compound; case; method; remark; result
w-Al₀.₇₅Sc₀.₂₅N with 18.8% Si and 6.25% compensating vacancies on the cation sublattice; unstressed single-domain crystal, disorder represented by a single Al₂₄Sc₁₂Si₉N₄₈ quasirandom cell; DFT-r2SCAN; not checked against measurements; "second-order elastic constant C11 310 GPa; second-order elastic constant C12 142 GPa; second-order elastic constant C13 110 GPa; second-order elastic constant C33 206 GPa; second-order elastic constant C44 105 GPa"
Pca2₁ ZrO₂ with Y on 6.25% and Nb on 6.25% of the cation sites; (001) film, +2% biaxial strain, Zr₂₈Y₂Nb₂O₆₄ SQS cell, single domain, axis 1 = long axis, axis 3 ∥ P (fluorite reference); r2SCAN+rVV10; not checked against measurements; "second-order elastic constant C11 218 GPa; second-order elastic constant C22 344 GPa; second-order elastic constant C33 333 GPa; second-order elastic constant C23 100 GPa; second-order elastic constant C13 58 GPa; second-order elastic constant C12 58 GPa"
wurtzite GaN alloyed with Dy at 33.3% of the cation sites; unstressed single-domain crystal, disorder represented by a single Ga₃₂Dy₁₆N₄₈ quasirandom cell; r2SCAN+rVV10; not checked against measurements; "second-order elastic constant C11 235 GPa; second-order elastic constant C12 128 GPa; second-order elastic constant C13 119 GPa; second-order elastic constant C33 222 GPa; second-order elastic constant C44 61 GPa"
wz-GaN:Mg,Ti with 4.17% Mg and 4.17% Ti as percentages of all cation sites; unstressed single-domain crystal, disorder represented by a single Ga₄₄Mg₂Ti₂N₄₈ quasirandom cell; DFT-r2SCAN; not checked against measurements; "second-order elastic constant C11 345 GPa; second-order elastic constant C12 132 GPa; second-order elastic constant C13 99 GPa; second-order elastic constant C33 371 GPa; second-order elastic constant C44 93 GPa"